Computed values

formula  space group  case  method  remark  result
Mo  Im-3m  C atoms randomly occupying interstitial sites, 3.0 for every 100 atomic sites of the perfect crystal  r²SCAN on PBEsol geometries  -  rough share of the projected density of states at the Fermi level (on Mo) 100 %; rough share of the projected density of states at the Fermi level (on C) 0.0 %
IrAl  Pm-3m  randomly placed Cu atoms on Al sites, 6.1 per 100 lattice sites, or 12% of the Al sites  r²SCAN on PBEsol geometries  -  rough share of the projected density of states at the Fermi level (on Ir) 84 %; rough share of the projected density of states at the Fermi level (on Al) 1 %; rough share of the projected density of states at the Fermi level (on Cu) 15 %
Ru  P6_3/mmc  B atoms randomly occupying interstitial sites, 6.2 for every 100 atomic sites of the perfect crystal  r²SCAN on PBEsol geometries  -  rough share of the projected density of states at the Fermi level (on Ru) 100 %; rough share of the projected density of states at the Fermi level (on B) 0.0 %
NiSi2  Fm-3m  randomly placed Si atoms on Ni sites, 12.1 per 100 lattice sites, or 36% of the Ni sites  r²SCAN on PBEsol geometries  the lattice partly rebuilt itself on relaxing; a cell changed shape, which a film might not allow  rough share of the projected density of states at the Fermi level (on Ni) 48 %; rough share of the projected density of states at the Fermi level (on Si) 52 %
HfSi  Pnma  random distribution of hafnium vacancies, c = 6.2/100 per lattice site, or 12% relative to Hf sites only  r²SCAN on PBEsol geometries  -  rough share of the projected density of states at the Fermi level (on Hf) 86 %; rough share of the projected density of states at the Fermi level (on Si) 14 %
Co  P6_3/mmc  H atoms randomly occupying interstitial sites, defect-to-lattice-site ratio 12.0:100, initial spin moments aligned parallel  DFT-PBEsol  -  rough share of the projected density of states at the Fermi level (on Co) 100 %; rough share of the projected density of states at the Fermi level (on H) 0.0 %
Rh  Fm-3m  randomly placed Si atoms on Rh sites, 5.8 per 100 lattice sites  r²SCAN on PBEsol geometries  -  rough share of the projected density of states at the Fermi level (on Rh) 100 %; rough share of the projected density of states at the Fermi level (on Si) 0.0 %
Ta2N  P-3m1  randomly placed Mo atoms on Ta sites, 12.1 per 100 lattice sites, or 18% of the Ta sites  r²SCAN on PBEsol geometries  a cell changed shape, which a film might not allow  rough share of the projected density of states at the Fermi level (on Ta) 69 %; rough share of the projected density of states at the Fermi level (on N) 7 %; rough share of the projected density of states at the Fermi level (on Mo) 25 %
RhSi  Pnma  randomly distributed substitutional Rh on Si sites, c = 3.0/100 per lattice site, or 6% relative to Si sites only  r²SCAN on PBEsol geometries  a cell changed shape, which a film might not allow  rough share of the projected density of states at the Fermi level (on Si) 9 %; rough share of the projected density of states at the Fermi level (on Rh) 91 %
amorphous Ni2Al3  -  melt-quenched  r²SCAN on PBEsol geometries  a learned potential made the glass  rough share of the projected density of states at the Fermi level (on Ni) 83 %; rough share of the projected density of states at the Fermi level (on Al) 17 %
amorphous TiC  -  melt-quenched  r²SCAN on PBEsol geometries  some light atoms bonded to each other; not fully relaxed; a learned potential made the glass  rough share of the projected density of states at the Fermi level (on Ti) 91 %; rough share of the projected density of states at the Fermi level (on C) 9 %
Mo2N  I41/amd  randomly placed Cl atoms on N sites, 3.1 per 100 lattice sites, or 9% of the N sites  r²SCAN on PBEsol geometries  the perfect host distorts too; even the perfect host changes shape in PBEsol, so it may not keep this structure; not fully relaxed  rough share of the projected density of states at the Fermi level (on Mo) 95 %; rough share of the projected density of states at the Fermi level (on N) 4 %; rough share of the projected density of states at the Fermi level (on Cl) 0.0 %
CoSi  P2_13  random distribution of silicon vacancies, 24% of Si sites or 12.0 defects per 100 total sites, initial magnetic moments parallel  DFT-PBEsol  -  rough share of the projected density of states at the Fermi level (on Co) 97 %; rough share of the projected density of states at the Fermi level (on Si) 3 %
VSi2  P6_222  random distribution of vanadium vacancies, c = 3.2/100 per lattice site, or 10% relative to V sites only  r²SCAN on PBEsol geometries  -  rough share of the projected density of states at the Fermi level (on V) 90 %; rough share of the projected density of states at the Fermi level (on Si) 10 %
TiN  Fm-3m  randomly placed Al atoms on Ti sites, 12.0 per 100 lattice sites, or 24% of the Ti sites  r²SCAN on PBEsol geometries  -  rough share of the projected density of states at the Fermi level (on Ti) 89 %; rough share of the projected density of states at the Fermi level (on N) 11 %; rough share of the projected density of states at the Fermi level (on Al) 0.0 %
Cu  Fm-3m  N atoms randomly occupying interstitial sites, 12.0 for every 100 atomic sites of the perfect crystal  r²SCAN on PBEsol geometries  -  rough share of the projected density of states at the Fermi level (on Cu) 87 %; rough share of the projected density of states at the Fermi level (on N) 13 %